We ran HSE03 on a sheet of In2SSeTe (remark: doubtful: this k-mesh is coarse for a metal) and found that its work function is 6.0 eV.

We ran DFT-PBEsol on Hf₂TiSiO₈ [I4̄m2] (shear strain of +1.2% between the [110] and [001] directions) and found that its mean distance to the nearest neighbour is 1.779 Å, its shortest distance from Hf to its first shell of neighbours is 2.063 Å and its longest distance from Hf to its first shell of neighbours is 2.336 Å.

When MgPbCl₂Br₂ [Cm] is calculated with PBE+D3(BJ), the mean distance from the Pb site to its 6 nearest neighbours is 2.958 Å.

We ran DFT-PBE on BiNbI₈ [C2/m] (remark: doubtful: the gap is so narrow that the bands may be inverted) and found that its electron effective mass is 0.51 m_e.